Calculated properties

We ran LAK on r²SCAN geometries on an O atom (bonded to 2 Ga and 1 Zn; 2.73 Å from the defect) at an O vacancy holding one H (charge +1; as H on metal; the missing O was bonded to 2 Ga and 1 Zn; nearest metals Ga at 2.1 Å, Zn at 2.4 Å, Ga at 2.5 Å, Ga at 2.6 Å and Zn at 3.2 Å) in amorphous Ga-Zn oxide (Ga:Zn = 2:1) (remark: such values missed their lab check; a learned potential made the glass) and found that its ¹⁷O quadrupolar coupling constant C_Q is 4.16 MHz. When Ag at the Σ3 (111)[1-10] symmetric tilt grain boundary (coherent twin) in fcc Rh (substituting for Rh, 3.2 solute atoms per nm²) is calculated with r²SCAN, the minimum Ag-Rh internuclear distance is 2.70 Å, the silver solute charge by Bader partitioning is 0.06 e and the dilation normal to the GB plane relative to the clean GB is 0.06 Å. We ran G0W0@ωB97X-D3(BJ)//ωB97X-D3(BJ) on gaseous SiEt2Cl2 (name: dichlorodiethylsilane) and found that its binding energy of occupied level 7, counted from the highest, with levels of like energy grouped is 13.2 eV, its binding energy of occupied level 8, counted from the highest, with levels of like energy grouped is 13.8 eV, its binding energy of occupied level 9, counted from the highest, with levels of like energy grouped is 13.9 eV, its binding energy of occupied level 10, counted from the highest, with levels of like energy grouped is 14.5 eV, its binding energy of occupied level 11, counted from the highest, with levels of like energy grouped is 15.5 eV and its binding energy of occupied level 12, counted from the highest, with levels of like energy grouped is 15.9 eV. When one impact of a neutral 25 eV Ar atom on Si(100)-(2×1), with one H on each dimer atom, after adding 5.1 HF per nm² (incident along the normal, aimed at a point 0.1 Å from the highest Si atom, on a line that passes 1.17 Å from H 1.0 Å above the top and 1.29 Å from H 0.5 Å above the top, slab at 0 K, depths below the host's highest atom, negative above it) is calculated with r²SCAN molecular dynamics (remark: one trajectory, not a mean), the lattice kinetic energy of the slab at time 1.2 fs is 0.00 eV, the lattice kinetic energy of the slab at time 7.1 fs is 0.01 eV, the lattice kinetic energy of the slab at time 13.1 fs is 0.19 eV, the lattice kinetic energy of the slab at time 19.1 fs is 1.28 eV, the lattice kinetic energy of the slab at time 25.9 fs is 5.83 eV and the lattice kinetic energy of the slab at time 27.2 fs is 8.28 eV. When H diffusion along the Σ19 (116)[1-10] symmetric tilt grain boundary in bcc Mo is calculated with r²SCAN (remark: this method missed its lab check), the hydrogen interstitial migration energy in the [1-10] direction is 0.18 eV and the hydrogen interstitial migration energy in the [33-1] direction is 1.18 eV. When those unreacted O-H bonds that were held in place (3 per cell) around the step Hf-O-H* + ZnEt2 → Hf-O-ZnEt* + C2H6 (earlier: HfCl4 binds at O-H and loses Cl as HCl, then H2O replaces the grafted group's Cl with OH, releasing HCl (three times)) on α-cristobalite SiO2(101) with a single-silanol density of 4.9 nm⁻² (cell area 1.6 nm²) is calculated with finite-field PBEsol (remark: not checked against measurements; another conformer than in r2SCAN+rVV10; each bond is taken as a local mode), the total IR intensity of their stretching modes before the reaction step (electric field normal to the surface) is 30 km/mol. When the reaction O(surface) + 2 HCl(g) → 2 Cl(surface) + H2O(g) on Cu2O(111), initially unterminated, after 0.8 O/nm² were exchanged for 2 Cl each (1.24 nm² surface cell) is calculated with RPBE//r²SCAN+rVV10 (remark: not checked against measurements; a rebuilt layer, which a real surface needn't reach; its electronic state is in doubt), the average ΔE of reaction over the coverage range from zero to the present coverage is -2.87 eV. When vapor-phase GeH2 insertion into a bond of AlF3 producing Al(GeH2F)F2 is calculated with r²SCAN-D4//ωB97X-D3(BJ) (remark: the same calculation in ωB97M-V missed its lab check on activation energies), the H(TS) − ΣH(isolated starting reactants) at 298 K for step 2 of 2 on the singlet path is -69.0 kJ mol⁻¹. When a complex of an In-for-Ga substitution and a Ca-for-Ga substitution in monoclinic Ga2O3 (charge 0, spin 1/2, on the Ga site with 6 O at a mean 2.00 Å and the Ga site with 6 O at a mean 2.00 Å, about C1 symmetry, nucleus: O with 3 Ga at 1.84 to 1.97 Å, 2.79 Å from the atom with the most spin) is calculated with HSE, the ¹⁷O A-tensor eigenvalue of smallest magnitude is -2.16 MHz, the intermediate-magnitude principal value of the ¹⁷O hyperfine tensor is -2.43 MHz, the oxygen-17 hyperfine interaction tensor eigenvalue farthest from zero is -34.6 MHz and the core-polarization contribution to the ¹⁷O isotropic hyperfine coupling constant is 8.93 MHz. We ran transition-state theory on PBEsol with r²SCAN+rVV10's prefactor on a lone Co adatom on the Zn-alloyed Cu(111) surface, with Zn in 25% of top-layer sites (remark: not checked against measurements; the added element's arrangement is assumed) and found that its hop frequency per pathway in the easiest direction at 25 °C is 1.6e+09 s⁻¹, its hop frequency per pathway in the easiest direction at 100 °C is 6.7e+09 s⁻¹, its hop frequency per pathway in the easiest direction at 250 °C is 3.5e+10 s⁻¹ and its hop frequency per pathway in the easiest direction at 400 °C is 8.8e+10 s⁻¹. We ran HSE on Te on O's site in wurtzite ZnO (P63mc) (net spin 0 μB at charge +6 and 1 μB at charge +5) (remark: the same atoms are lower as another defect; it has rearranged away from the named sites; one charge is never the lowest (negative U); an unsure charge correction; one vibration describes it poorly; such barriers missed their lab check, and real ones can be far lower) and found that its height of the crossing point above the initial-state minimum in the configuration coordinate diagram, hole capture at q = +5 is 0.41 eV. We ran harmonic transition-state theory on r²SCAN+rVV10//rev-vdW-DF2 on the reaction CH3OH* → CH2OH* + H* on Ru(0001) precovered with 2.9 PF3 per nm² (1.02 nm² cell) (remark: the same calculation in rev-vdW-DF2 missed its lab check on clean surfaces' barriers; any barrier to entering the layer is left out) and found that its common logarithm of the reaction probability per surface collision from the gas phase at 300 °C, layer blocking not included is -0.3. We ran HSE on a complex of an O-for-N substitution and a Mg-for-Al substitution in AlN (charge +1, spin 1/2, about Cs symmetry, nucleus: N with 3 Al at 1.91 Å and 1 Mg at 2.21 Å, with the most spin) and found that its ¹⁴N isotropic hyperfine coupling constant is 15.5 MHz, its ¹⁴N dipolar HFCC A_dip (A∥ = A_iso + 2A_dip) is 29.5 MHz, its C_Q(¹⁴N) is 5.05 MHz, its asymmetry parameter η is 0.02, its Voronoi spin population of the atom is 0.623 electrons and its site-projected net spin of s character (PAW sphere) is 0.014 electrons. We ran GGA-PBEsol on Nd-substituted Pbca ZrO2 (antipolar orthorhombic), Nd/(all cations) = 6.25%, compensating O vacancy site fraction = 1.56% (epitaxial constraint: polar phase (001), biaxial strain +2%, orientation of lowest energy for this phase, 1 SQS, Zr30Nd2O63) (remark: not checked against measurements) and found that its shortest pseudocubic lattice parameter is 4.970 Å, its middle pseudocubic lattice parameter is 5.175 Å and its longest cell edge in the pseudocubic setting is 5.385 Å. We ran LAK on r²SCAN geometries on an O atom (bonded to 1 In, 1 Ga and 1 Zn; to 2 In, 1 Ga and 1 Zn without the defect; 3.69 Å from the defect) at interstitial H (charge -1; as a hydroxyl; nearest metals Zn at 2.6 Å, In at 2.7 Å, Ga at 2.8 Å, In at 2.9 Å and In at 2.9 Å) in amorphous oxide with a metal composition of In:Ga:Zn = 5:1:6 (remark: such values missed their lab check; a learned potential made the glass; it may ionize in a larger cell; metals trap two of the electrons, and in HSE06 such forms are almost never as stable as charge +1) and found that its ¹⁷O quadrupolar coupling constant C_Q is 3.31 MHz. We ran r²SCAN with HSE06 band edges on a C-for-Al substitution in AlInP2 (P-4m2, #115) (remark: this method missed its lab check) and found that its (+1/0) CTL above the VBM is 1.25 eV, its (+1/0) CTL below the CBM is 1.02 eV, its (0/-1) CTL above the VBM is 1.54 eV and its (0/-1) CTL below the CBM is 0.73 eV. When wurtzite AlN with 16.7% Zn and 16.7% Zr on the cation sublattice ((0001)-oriented film at +1% epitaxial strain, biaxial, one Al32Zn8Zr8N48 special quasirandom structure, uniform switching through the hexagonal layered (h-BN-type) phase) is calculated with LDA (remark: not checked against measurements), the energy barrier for polarization reversal is 224.1 meV per formula unit, the reaction energy of polarization switching, E_final − E_initial, without dopant rearrangement is -8.0 meV per formula unit and the spontaneous polarisation along c, taken as half the switched charge is 112.9 μC/cm². When an In atom (bonded to 5 O; to 6 O without the defect; 2.46 Å from the defect) at an O vacancy (charge 0; the missing O was bonded to 4 In; nearest metals In at 1.7 Å, In at 2.4 Å, In at 2.5 Å, In at 2.8 Å and Zn at 3.7 Å) in amorphous In-Zn oxide (In:Zn = 2:1) is calculated with LAK on r²SCAN geometries (remark: such values missed their lab check, which had only other elements; a learned potential made the glass; includes a lasting rearrangement of the glass), the indium-115 quadrupolar coupling C_Q is 282 MHz. We ran rev-vdW-DF2 on H out-diffusion at the ferromagnetic Ni(111) surface (adsorbate density 10.5 H nm⁻² (5/cell), subsurface-to-surface path of the weakest-bound atom between its lowest-energy sites, initial depth up to 2.15 Å, remaining adsorbates on the surface) (remark: not checked against measurements) and found that its energy barrier for the entire pathway, neglecting zero-point vibrational energy is 0.23 eV, its zero-point energy correction to the barrier is 0.06 eV and its prefactor of the rate constant at 300 °C is 8.1e+12 s⁻¹. We ran transition-state theory with Eckart tunneling on PBE0-D3(BJ)//ωB97X-D3(BJ) on the gas-phase protolysis MnCp2 + HCl → MnCpCl + CpH (remark: the same calculation in ωB97M-V missed its lab check on rates; a ground state's spin is unsure; a lower saddle may exist) and found that its base-10 logarithm of the limiting high-pressure rate constant k_∞ in cm³ molecule⁻¹ s⁻¹ at 100 °C is -13.0, its base-10 logarithm of the limiting high-pressure rate constant k_∞ in cm³ molecule⁻¹ s⁻¹ at 200 °C is -13.0, its base-10 logarithm of the limiting high-pressure rate constant k_∞ in cm³ molecule⁻¹ s⁻¹ at 300 °C is -12.9 and its base-10 logarithm of the limiting high-pressure rate constant k_∞ in cm³ molecule⁻¹ s⁻¹ at 400 °C is -12.9. We ran r²SCAN+rVV10 on Eu-substituted Pbca HfO2 (antipolar orthorhombic), Eu/(all cations) = 6.25%, compensating O vacancy site fraction = 1.56% (fully relaxed, single Hf30Eu2O63 SQS) (remark: not checked against measurements) and found that its total energy relative to the ferroelectric orthorhombic phase (Pca21) is -14.8 meV per formula unit. When a complex of interstitial C and a P-for-C substitution in 4H-SiC (C k-site, spin moment 0 μB at q = +3, 1 μB at q = +2, not the ground-state structure at q = +3 but a metastable one) is calculated with HSE (remark: it has rearranged away from the named sites; the pair isn't bound at some charges; the carrier changes its orbital on the way; one vibration describes it poorly; such barriers missed their lab check, and real ones can be far lower), the ΔE_b for e⁻ capture (Marcus), initial charge state +3 is 1.40 eV, the height of the crossing point above the initial-state minimum in the configuration coordinate diagram, hole capture at q = +2 is 0.10 eV and the Marcus barrier for valence-band hole capture by the +2 charge state is 0.05 eV. We ran HISS on C on O's site near the interface of amorphous SiO2 on amorphous InGaZnO4 (1.2 Å into the amorphous SiO2 from interface 1) (remark: one site in one model; a metastable level in HSE06; a nearby site is lower; a lower state of another sort isn't counted; includes a wider rearrangement of the stack; the same calculation in HSE06 missed its lab check) and found that its Fermi level above the amorphous InGaZnO4 VBM at which charge states +3 and +2 have equal formation energy is 1.49 eV. When an O atom (of a hydroxyl; neighbours Ga at 1.93 Å (which has 4 O), Ga at 1.98 Å (5 O); H at 1.003 Å; 1.0 Å from the defect) at interstitial H (charge +1; as a hydroxyl; nearest metals Ga at 2.3 Å, Ga at 2.4 Å, Ga at 2.7 Å, Ga at 3.0 Å and Ga at 3.0 Å) in amorphous In-Ga-Zn oxide (In:Ga:Zn = 1:4:1) is calculated with r²SCAN with a full core hole (remark: such values missed their lab check; a learned potential made the glass), the shift in the O K-edge absorption threshold with respect to the same atom without the defect is 1.56 eV and the O K-edge absorption centroid shift relative to the same atom without the defect is 0.86 eV. When the reaction MoCp2* → Mo(cyclo[CCHCHCHCH])(Cp)* + H* on Si-terminated hexagonal MoSi2(10-11) is calculated with RPBE//rev-vdW-DF2 (remark: the surface itself rearranges; a lower path, on which other bonds change too, may exist; a much lower path may exist), the forward barrier E_a,fwd, referenced to the adsorbed reactant is 1.29 eV. We ran HISS on an N vacancy near the interface of HfO2 on GaN(0001) (6.2 Å into the GaN from interface 2, the N face, (000-1), of GaN against HfO2, at a site bonded to 4 Ga, Fermi level at the VBM of GaN, against N2 molecules) (remark: one site in one model; not checked against measurements) and found that its formation energy, charge state +3 is -1.00 eV, its formation energy, charge state +2 is 0.09 eV, its formation energy, charge state +1 is 1.04 eV, its formation energy, charge state 0 is 4.66 eV and its formation energy, charge state -1 is 8.26 eV. When one impact of a neutral 50 eV Ar atom on rearranged form of amorphous Si3N4 with F and NH (incident at 75° from the normal, on a line that passes 1.95 Å from F 0.4 Å below the top and 1.99 Å from H 0.7 Å above the top, slab at 0 K) is calculated with r²SCAN molecular dynamics (remark: not checked against measurements; one trajectory, not a mean; a learned potential made the glass), the number of ruptured substrate bonds in the final configuration is 0.00. We ran r²SCAN on substitutional Co on the Sc sublattice at the Σ11 (113)[1-10] symmetric tilt boundary in L12 Al3Sc (number of solute atoms per unit GB area = 1.81 nm⁻²) (remark: the functionals differ on the solute's moment) and found that its magnetic moment at the Co solute site is 1.06 μ_B. We ran r²SCAN on an O atom (bonded to 2 In and 2 Ga; 3.02 Å from the defect) at an O vacancy (charge 0; the missing O was bonded to 2 Ga and 1 Zn; nearest metals Ga at 1.5 Å, Ga at 1.5 Å, Zn at 2.0 Å, Ga at 2.9 Å and Zn at 3.5 Å) in amorphous oxide with a metal composition of In:Ga:Zn = 1:3:2 (remark: such values missed their lab check; a learned potential made the glass) and found that its ¹⁷O quadrupolar coupling constant C_Q is -3.76 MHz and its electric field gradient asymmetry parameter is 0.39. When a shorted Hf0.5Zr0.5O2-based FeCAP (Pca21 phase, (111) orientation) with Pt(111) electrodes (6 cation planes thick, ordered alloy, fcc Pt strained to fit the film, abrupt single-domain model, polarization counted from cubic fluorite, with Nb in place of all the outermost cations and 1/2 O added for each outermost cation at its top interface, polarized away from the top interface) is calculated with r²SCAN+rVV10 (remark: not checked against measurements; an electrode reconstructed), the out-of-plane polarization ratio P_mid-film/P_bulk is 109 %. When O in an interstitial position in zinc-blende ZnS (under the most favourable growth conditions for the dopant, Δμ_O = -1.85 eV relative to the elemental phase) is calculated with r²SCAN with HSE06 band edges (remark: a lower state may be missing; not checked against measurements), the formation energy at the VBM for charge state +1 is 1.67 eV, the formation energy at the VBM for charge state 0 is 2.17 eV, the formation energy at the VBM for charge state -1 is 5.05 eV, the formation energy at the VBM for charge state -2 is 6.64 eV and the formation energy with the Fermi level at midgap is 2.17 eV. We ran r²SCAN + Kubo-Greenwood on PBEsol geometries on randomly placed Zn atoms on Si sites in NiSi (Pnma) (3.1 per 100 lattice sites, or 6% of the Si sites, atoms at rest, averaged over directions) (remark: over 15% unsure, as the sampled cells differ; the extrapolation to zero broadening is over 20% unsure) and found that its residual electrical resistivity is 12.6 μΩ cm and its ρ_res/c (c = defect concentration) is 4.0 μΩ cm per % of sites.